According to r2SCAN+D3(BJ), a sheet of In2SeS (space group Imm2) (1 layer) has an ionization energy of 6.41 eV.
At the r2SCAN level, a neutral La vacancy (next to 1 Ir and 2 Pt) in La8RuIrPt2 (space group P2/m) (24-atom cell) shows a density of states within about 0.4 eV of the Fermi energy of 0.892 states/eV per atom.
At the r2SCAN level, Au2CuSn (space group R3m) shows a density of states within about 0.4 eV of the Fermi energy of 0.330 states/eV per atom.
According to r2SCAN, the (100) surface of FeNi4Al (space group C2/m) (11.4 Å film) has a density of states within about 0.2 eV of the Fermi energy of 0.713 states/eV per atom, a spin polarization ratio near the Fermi energy of -51.22 % and a maximum local spin moment of 3.006 Bohr magnetons.
At the r2SCAN level, the Co_Ir defect (site 2 of 2) in Zr4MoIr3 (space group No. 139) (site fraction 1/12) shows a density of states within about 0.4 eV of the Fermi energy of 0.410 states/eV per atom, a spin polarization ratio near the Fermi energy of 10.57 %, a total magnetization of the cell of 1.919 Bohr magnetons and a maximum local spin moment of 1.754 Bohr magnetons.
At the r2SCAN+SOC level, La2Au2Ga(100) (space group No. 127) (thickness t = 3.9 Å) shows a density of states within about 0.2 eV of the Fermi energy of 0.854 states/eV per atom.
At the r2SCAN level, the (11-20) surface of Ga5P2Sb3 (space group R3m) (8.3 Å film) shows an ionization energy of 5.01 eV.
According to r2SCAN+SOC, ordered GaAs0.5Sb0.5(001) (space group No. 4) (thickness t = 10.9 Å) has a density of states within about 0.2 eV of the Fermi energy of 0.334 states/eV per atom.
According to PET-OMAD-S+D3(BJ) (machine-learned potential), BeCd4Se5 (space group No. 82) has a mean atomic volume of 24.5 Å³/atom.
According to SG4, SrZnCl4(001) (space group No. 88) (thickness t = 3.6 Å) (remark: doubtful: it includes the strain energy of another functional's geometry) has an E_surf of 0.16 J/m^2.
According to MS-PBEl, CaNi2In2(110) (space group No. 12) (thickness t = 11.1 Å) has a workfunction of 3.99 eV.
At the r2SCAN level, Zr8Cu2GaPd (space group P422) shows a mean atomic volume of 19.7 Å³/atom.